{"compound": "TaPbS2", "space_group": "P63/mmc", "system": "V_S⁰ center, 32-atom cell", "method": "LAK", "remark": "doubtful", "D(E) averaged from about 0.4 eV below to about 0.4 eV above E_F [states/eV per atom]": 0.306}
{"compound": "tantalum carbide", "space_group": "I4/mmm", "system": "B_C center, under -1.6% of biaxial strain in the (001) plane, 1 in 16", "method": "DFT-PBE", "energy of substitution [eV]": 0.23}
{"compound": "MgGeO3", "space_group": "C2/m", "method": "DFT-PBEsol", "reciprocal of the direction-averaged inverse hole effective mass [m_0]": 2.946}
{"compound": "SrPd2As2", "space_group": "P2/m", "system": "Zn_Pd center, 1 in 12", "method": "DFT (r2SCAN)", "D(E) averaged from about 0.4 eV below to about 0.4 eV above E_F [states/eV per atom]": 0.310}
{"compound": "TiSn3S8", "space_group": "R-3m", "system": "Bi_Sn center, 1 in 6", "method": "DFT-PBEsol", "calculated gap between the highest occupied and lowest unoccupied levels [eV]": 0.000}
{"compound": "In3GaS6", "space_group": "R3", "system": "Sn_In center (site 3 of 3), 1 in 9", "method": "DFT-PBEsol", "energy of substitution [eV]": 0.75}
{"compound": "scandium diboride", "space_group": "Cmmm", "method": "DFT-PBE", "a-axis lattice constant [Å]": 3.144, "b-axis length [Å]": 5.447, "c-axis length [Å]": 3.527, "D_calc [g/cm3]": 3.660, "mean nearest-neighbour (NN) spacing [Å]": 2.054, "average nearest-neighbor distance around Sc (CN = 12) [Å]": 2.531, "experiment": "ScB2 (hexagonal, P6/mmm): density = 3.67 g/cm³"}
{"compound": "MgCd3O4", "space_group": "Pm-3m", "method": "DFT (r2SCAN)", "Hill shear modulus [GPa]": 62.25, "Young's modulus (Voigt–Reuss–Hill average) [GPa]": 164.3, "Poisson's ratio ν_H in the Hill approximation": 0.320, "polycrystalline longitudinal elastic wave velocity v_l [km s⁻¹]": 5.758, "shear sound speed (polycrystalline) [km s⁻¹]": 2.965, "Debye temperature from elastic wave velocities [K]": 426.2}
{"compound": "PbSnSe2", "space_group": "R-3m", "method": "DFT (r2SCAN)", "V/N [Å³ per atom]": 28.4}
{"compound": "pyrite-type gold diantimonide", "system": "Au_Sb⁰ center, 24-atom cell, Au-rich", "method": "DFT-PBE", "formation energy [eV]": 0.47}
{"compound": "BiSb3Se4Te2", "space_group": "Pm", "system": "2D sheet, 1 layer", "method": "PBE+D3(BJ)", "cleavage energy [J m-2]": 0.41}
{"compound": "GeSiN2O", "space_group": "P1", "method": "DFT (r2SCAN)", "calculated largest energy gap near the Fermi level [eV]": 4.339, "calculated gap between the highest occupied and lowest unoccupied levels [eV]": 4.339}
{"compound": "TiCoNiSi6", "space_group": "Cm", "system": "Cu substituting for Ni, 1 in 4", "method": "SevenNet-l3i5 (machine-learned potential)", "energy of substitution [eV]": 1.83}
{"compound": "HfZrGe2O8", "space_group": "I-4", "method": "DFT-PBEsol", "remark": "doubtful: it includes the strain energy of another functional's geometry", "E_f [eV/atom]": -2.71}
{"compound": "(100)-oriented Nb2W3Mo2 surface", "space_group": "C2/m", "system": "14.8 Å film", "method": "DFT-PBE", "remark": "doubtful: it includes the strain energy of another functional's geometry", "γ_surf [J m-2]": 3.09}
{"compound": "In2BSb3", "space_group": "Imm2", "method": "DFT-PBEsol", "D(E) averaged from about 0.2 eV below to about 0.2 eV above E_F [states/eV per atom]": 0.083}
{"compound": "(010)-oriented Pd7Ga3 surface", "space_group": "C2/m", "system": "6.2 Å film", "method": "DFT-PBE", "γ_surf [J m-2]": 1.35}
{"compound": "LaMnAs", "system": "(100)-oriented film, about 8 Å thick (on the ordered crystal's own axes)", "method": "PBE+U", "D(E) averaged from about 0.2 eV below to about 0.2 eV above E_F [states/eV per atom]": 0.882, "spin polarization near the Fermi level [%]": -16.71, "maximum spin magnetic moment on a single atom [μ_B]": 1.876}
{"compound": "Si3As3N", "space_group": "P63/m", "system": "(0001) surface, 3.8 Å film", "method": "DFT-PBEsol", "γ_surf [J m-2]": 0.14}
{"compound": "TiAl2", "space_group": "Cmmm", "system": "(100) surface, 9.8 Å film", "method": "DFT-PBE", "γ_surf [J m-2]": 1.74}
{"compound": "Co3Pd2", "space_group": "C2/m", "system": "(001) surface, 12.3 Å film", "method": "DFT-PBEsol", "net spin moment [Bohr magnetons per atom]": 1.23}
{"compound": "NbWS2Te2", "space_group": "P-6m2", "method": "rev-vdW-DF2", "D(E) averaged from about 0.4 eV below to about 0.4 eV above E_F [states/eV per atom]": 0.518, "Hill shear modulus [GPa]": 13.40, "Young's modulus (Voigt–Reuss–Hill average) [GPa]": 36.27, "stiffness matrix element C11 [GPa]": 81.72, "stiffness matrix element C12 [GPa]": 67.20, "stiffness matrix element C13 [GPa]": 13.77}
{"compound": "(10-10)-oriented NaHg2 surface", "space_group": "P6/mmm", "system": "13.5 Å film", "method": "DFT-PBE", "electron work function [eV]": 3.80}
{"compound": "(11-20)-oriented Al2AsSb surface", "space_group": "P3m1", "system": "8.4 Å film", "method": "DFT-PBE", "IP [eV]": 4.99}
{"compound": "CuAlNCl", "space_group": "P3m1", "method": "DFT-PBE", "E_f [eV/atom]": -0.75}
{"compound": "CaAl2PbSi", "space_group": "P3m1", "method": "PET-OMat-S (machine-learned potential)", "Hill shear modulus [GPa]": 5.45, "Young's modulus (Voigt–Reuss–Hill average) [GPa]": 15.74, "stiffness matrix element C11 [GPa]": 69.14, "stiffness matrix element C12 [GPa]": 47.48, "stiffness matrix element C13 [GPa]": 33.48, "stiffness matrix element C33 [GPa]": 57.23}
{"compound": "In3PAsSb", "space_group": "Cm", "system": "(010) surface, 6.6 Å film", "method": "WC", "remark": "doubtful: it includes the strain energy of another functional's geometry", "γ_surf [J m-2]": 0.58}
{"compound": "silicon diselenide", "space_group": "Ibam", "system": "V_Se⁰ center, 48-atom cell, Si-rich", "method": "DFT (LDA)", "formation energy [eV]": 1.54}
{"compound": "HfThSi2O8", "space_group": "I-4m2", "system": "(100) surface, 6.9 Å film", "method": "DFT (r2SCAN)", "γ_surf [J m-2]": 0.91}
{"compound": "4H-PbI2", "space_group": "P63mc", "system": "sheet, 3 layers", "method": "GLLB-SC", "CBM effective mass [m_0]": 0.28}
{"compound": "(110)-oriented aluminum arsenide surface", "system": "6.1 Å film", "method": "DFT (r2SCAN)", "IP [eV]": 5.60, "experiment": "AlAs (F-43m): ionisation energy = 6 eV"}
{"compound": "Hf4C3N", "space_group": "Pm-3m", "method": "DFT (LDA)", "E_f [eV/atom]": -1.38}